Ag(111)/SnO2(100) (rutile type) by r2SCAN+rVV10 → interlayer distance at the interface 1.98 angstrom
Cd(0001) on Li2CO3(001) (zabuyelite structure) by r2SCAN+rVV10 → interlayer distance at the interface 2.99 angstrom
Bi(0001)/TaN(110) (rock salt structure) by r2SCAN+rVV10 → interlayer distance at the interface 2.59 angstrom
In(101)/TiO2(001) (anatase structure) by r2SCAN+rVV10 → interlayer distance at the interface 1.63 angstrom